* TlPrTe2 (space group R-3m), carriers: electrons: full matrix elements in PBEsol, on HSE06's bands full-matrix-element electron mobility 53 cm2/V·s
* CsSb3O8 (space group No. 164), carriers: electrons: full matrix elements in PBEsol, on HSE06's bands full-matrix-element electron mobility 41 cm2/V·s
* PtBeS2 (space group No. 131), carriers: both: full matrix elements in PBEsol, on HSE06's bands full-matrix-element electron mobility 700 cm2/V·s, μ_h from full matrix elements 200 cm2/V·s
* WTeSe (space group No. 160), carriers: electrons: full matrix elements in PBEsol, on HSE06's bands (remark: not converged) full-matrix-element electron mobility 540 cm2/V·s
* delafossite GaCuO2, carriers: electrons: full matrix elements in PBEsol, on HSE06's bands full-matrix-element electron mobility 250 cm2/V·s
* PtNa2H4 (space group No. 139), carriers: electrons: full matrix elements in PBEsol, on HSE06's bands full-matrix-element electron mobility 36 cm2/V·s
* GaZn2AgSe4 (space group No. 82), carriers: electrons: full matrix elements in PBEsol, on HSE06's bands full-matrix-element electron mobility 1200 cm2/V·s
* Zn4SiO6 (space group No. 82), carriers: electrons: full matrix elements in PBEsol, on HSE06's bands full-matrix-element electron mobility 120 cm2/V·s
* Be4GeO6 (space group P3), carriers: electrons: full matrix elements in PBEsol, on HSE06's bands full-matrix-element electron mobility 130 cm2/V·s
* Li2PrGaS4 (space group I-42m), carriers: electrons: full matrix elements in PBEsol, on HSE06's bands full-matrix-element electron mobility 10 cm2/V·s
* ZnIn2GeP4 (space group I-42m), carriers: electrons: full matrix elements in PBEsol, on HSE06's bands full-matrix-element electron mobility 1600 cm2/V·s
* Al3CdAs3Se (space group No. 160), carriers: electrons: full matrix elements in PBEsol, on HSE06's bands full-matrix-element electron mobility 700 cm2/V·s
* NdCs3Sb2O6 (space group No. 164): full matrix elements in PBEsol, on HSE06's bands full-matrix-element electron mobility 3 cm2/V·s
* BiSbS3 (space group No. 62): full matrix elements in PBEsol, on HSE06's bands full-matrix-element electron mobility 69 cm2/V·s
* orthorhombic ZnGeN2: full matrix elements in PBEsol, on HSE06's bands full-matrix-element electron mobility 1000 cm2/V·s
* corundum-type In2S3: full matrix elements in PBEsol, on HSE06's bands full-matrix-element electron mobility 920 cm2/V·s